Calculated properties

reaction Zr(cyclo[C(CH2)CHCHCHCH])(MeCp)* → Zr(MeCp)* + cyclo[C(CH2)CHCHCHCH]* on Si-terminated ZrSi2(021) (axes c < a < b) | rev-vdW-DF2 (remark: this method puts whole depositions too far uphill) | ΔE_r (each adsorbed species calculated separately) -0.43 eV
amorphous-phase HfAl₂O₅, reaction Al-O + HCl → Al-Cl + H-O of one molecule with one Al-O bond, one bond chosen as representative, 1.68 Å long, coordination 4 O at the attacked Al and 2 Al at the leaving O, angle at that O 139° | r²SCAN+rVV10 (remark: this method missed its lab check on reaction energies; a learned potential made the glass; other bonds change too; the search is unsure in glasses with a metal; the molecule falls apart with no barrier; the attacked bond doesn't fully break) | ΔE_rxn (vs. free molecule + empty glass, negative = favourable) 1.48 eV
reaction H2* → 2 H* on Al-terminated Al3Ti(110) precovered with 3.6 N(CH3)2 per nm², 1.4 nm² of surface per periodic cell | optB88-vdW//rev-vdW-DF2 (remark: not checked against measurements) | ΔE_r (each adsorbed species calculated separately) -0.69 eV
clean (110) face of GaAs, reaction PH3(g) → PH2* + H* (dissociative adsorption; PH2 goes to the In atom and H to the As atom) at two bonded surface atoms (bare In and bare As), cell cross-section 1.35 nm² parallel to the surface | HSE06-D3(BJ)//r²SCAN+rVV10 (remark: not checked against measurements) | reaction energy ΔE, separated reactants → product -0.60 eV
CNH(a) → CN(a) + H(a) on the Pt(111) facet | RPBE//rev-vdW-DF2 (remark: not checked against measurements) | ΔE_r (each adsorbed species calculated separately) 0.74 eV
elementary step cyclo[CH(SiI)CHCHCHCH]* → cyclo[CH(Si)CHCHCHCH]* + I* on NiSi(010) with mixed Ni/Si termination (lattice setting b < a < c) | RPBE//rev-vdW-DF2 (remark: not checked against measurements) | ΔE_r (each adsorbed species calculated separately) 0.08 eV
N₂O* → N₂* + O* on Mo(110) precovered with 10.7 CO/nm², 1.12 nm² of surface per periodic cell | RPBE//rev-vdW-DF2 (remark: not checked against measurements; an adsorbed state may be short-lived; the layer rearranges into a higher form than its reference, and a lower one may exist) | ΔE_r (each adsorbed species calculated separately) -2.43 eV
reaction AlBr* → Al* + Br* on Al-terminated D023-ZrAl3(110) | rev-vdW-DF2 (remark: this method puts whole depositions too far uphill) | ΔE_r (each adsorbed species calculated separately) -0.38 eV
reaction Al(N(CH3)2)3Cl* → Al(N(CH3)2)3* + Cl* on Al/Cu-terminated θ-CuAl2(101) | optB88-vdW//rev-vdW-DF2 (remark: this method puts whole depositions too far uphill; the surface itself rearranges) | ΔE_r (each adsorbed species calculated separately) -0.01 eV
SiICH₃* → CH₃* + SiI* on Si/Ti-terminated Ti₅Si₃(0001) | optB88-vdW//rev-vdW-DF2 (remark: not checked against measurements; the program warned about an electronic state) | ΔE_r (each adsorbed species calculated separately) -0.24 eV
H loss from SiHI₂* to give SiI₂* and H* on the Si-terminated (110) facet of Mo₃Si already carrying 11.8 Si adatoms per nm², 1.35 nm² of surface per periodic cell | rev-vdW-DF2 (remark: not checked against measurements; the surface itself rearranges; an adsorbed state may be short-lived) | ΔE_r (each adsorbed species calculated separately) -0.28 eV
reaction TaH2(NH2)Cp2* → TaH2Cp2* + NH2* on N-terminated ε-TaN(10-11) | r²SCAN+rVV10//rev-vdW-DF2 (remark: this method puts whole depositions too far uphill; an adsorbate's ring lies on the surface, and has nearly left its metal) | ΔE_r (each adsorbed species calculated separately) -1.41 eV
Si(100)-(2×1), with one F on each dimer atom, etch step (*O)(*Si)(*SiF)SiF + F2(g) → (*O)(*Si)SiF2 + *SiF2 (F2 breaking the Si-Si dimer bond; O inserted in one of its back bonds), 1.18 nm² cell | rev-vdW-DF2//r²SCAN+rVV10 (remark: not checked against measurements) | ΔE (separated reactants → product) -8.33 eV
bond cleavage in CCHCHCHC* yielding CHCHC* and CHC* on the Sc/Si-terminated (010) facet of ScSi (axes chosen so that c < a < b) | rev-vdW-DF2 (remark: not checked against measurements) | ΔE_r (each adsorbed species calculated separately) 0.64 eV
Si₂₂C₂₂O₃₃H₆₆ supercell representing low-k OSG (SiCOH) with one terminal methyl per Si, reaction Si-CH3 + HBr → Si-Br + CH4 of one molecule with one Si-CH3 bond, representative 1.84 Å Si–C bond, attacked Si with O at 1.63, 1.63, 1.63 Å and C at 1.84 Å, leaving C bonded to 3 H and 1 Si, angles to the bond 111°, 111°, 111° | r²SCAN on r²SCAN+rVV10 geometries (remark: the same calculation in r2SCAN+rVV10 missed its lab check on reaction energies; the glass is a bond-switching model) | reaction energy ΔE (from the isolated molecule and bare glass, byproduct released as gas, negative if favorable) -1.00 eV
SiF₂(a) → SiF(a) + F(a) on CoSi₂(110)-Co/Si | optB88-vdW//rev-vdW-DF2 (remark: not checked against measurements) | ΔE_r (each adsorbed species calculated separately) -0.02 eV